DFT results

Q: What does PBEsol give for TiCrSe₂ in P3̄m1, No. 164?
A: The theoretical band gap is 0.00 eV.

Q: What does r²SCAN give for Ti₂AgAl₅ in P2, No. 3?
A: The theoretical band gap is 0.00 eV.

Task: estimate the PBE result for a two-dimensional structure of WV₂MoO₁₀ (isotropic in-plane strain of +0.5%).
Answer: theoretical band gap 0.19 eV

Q: What does PBE give for Pb₂HfTiO₆ in P4/mmm, No. 123?
A: The theoretical band gap is 1.66 eV.

When unstrained SiO2 (quartz, P3121) is measured, the band gap is 9.0 eV (approximate).
Q: What does r²SCAN give for alpha-quartz silicon dioxide in P3₂21, No. 154 (under biaxial strain of +2.4% in the (0001) plane)?
A: The theoretical band gap is 6.43 eV.

Q: What does PBE give for La3AlO6 in R-3 (on the lattice of La3ScO6)?
A: The theoretical band gap is 3.73 eV.

Task: estimate the LDA (VWN) result for KSn₂AsBr₂ in P6̄m2, No. 187 (under +1.2% shear between [0001] and [112̄0]).
Answer: theoretical band gap 0.00 eV

Q: What does HSE06@PBE give for Ga5AlP5As in Cm (at 0.5 GPa)?
A: The theoretical band gap is 1.21 eV.